DFT results

MACE-MPA-0 (machine-learned potential) run on Ni3AuSn6 (R-3m) finished: bulk modulus = 82 GPa
r2SCAN run on rhombohedral Ta2NbWC3 (R3m), titanium incorporated on the niobium sublattice (Ti_Nb), 1 out of 4 finished: energy of substitution = -0.87 eV
r2SCAN+rVV10 run on monoclinic PdNb2S2Se4 (C2/m), neutral oxygen interstitial (O_i), 27-atom simulation cell, with respect to the elemental phases finished: energy of formation = -0.45 eV
vdW-DF-C09 run on Cs3RbHg2Sn2 (Pm), K substituting for Rb, 1 in 4 (remark: doubtful: it includes the strain energy of another functional's geometry) finished: energy of substitution = 0.03 eV
OFR2 run on Y3Au4Ga2 (C2/m) (remark: doubtful: it includes the strain energy of another functional's geometry) finished: ΔEf = -0.86 eV per atom
r2SCAN+D3(BJ)-ATM run on tetragonal Hf2Ta2NbC5(110) (I4/mmm), 9.0 Å thin film finished: surface energy = 1.83 J m-2
r2SCAN run on orthorhombic ordered Ru2Si0.5Ge0.5 (Pmn2_1) finished: mean atomic volume = 13.4 Å³/atom
HSE06 run on tetragonal CaMnRuGe2 (I-4m2), zirconium incorporated on the calcium sublattice (Zr_Ca), 1 out of 5 finished: near-Fermi-level density of states (DOS, window half-width ≈ 0.4 eV) = 0.314 states/eV per atom, spin polarization around the Fermi energy = -1.34 %, net spin magnetic moment per cell = 17.07 μB, max. atomic spin moment ms = 4.083 μB